Cs2AgGaCl6 [P-3m1] / PW91 (remark: doubtful) / hole conductivity effective mass (directional harmonic mean) 4.771 m0
KMgSb [P4/nmm], -1.5% biaxial strain in the (110) plane / HSE06@PBE / computed band-gap energy 1.9 eV